DFT results

We ran r2SCAN on Au3C6Cs2K (space group C2/m, No. 12) and found that its average distance between Cs and its 8 nearest neighbours is 3.393 angstrom and its average distance between K and its 8 nearest neighbours is 3.224 angstrom.